DFT results

Q: What does r²SCAN give for near-interfacial V_O defect with one S atom added, a-HfO2 on a-In2O3 (a-HfO2 side of interface 1, d = 1.0 Å) (remark: one site in one model; shallow levels aren't counted)?
A: The stable charge across the gap of amorphous In2O3 is 2 e.